{"formula": "a-Si3N4 with 4.3 NH2/nm² and 4.3 NH/nm²", "case": "surface Si atom (bonded to 3 N, and to O of the adsorbate; 1.8 Å below the adsorbate-free surface's top heavy atom) beside reacted 2,2,6,6-tetramethyl-3,5-heptanedione (enol) (inserted into a surface Si-N bond), adsorption density 0.43 nm⁻²", "xc": "PBEsol ΔSCF on r2SCAN+rVV10 geometries", "remark": "its lab check passed, but had no case like this; one small patch, and a learned potential made the glass; the surface is metastable, as it has a lower form; other products may be lower", "core-level Si 2p3/2 binding energy (from the vacuum level of the adsorbate-free surface, calibrated to one measured line) [eV]": 105.47, "core-level Si 2p3/2 binding-energy shift (relative to the substrate's own line) [eV]": 0.36}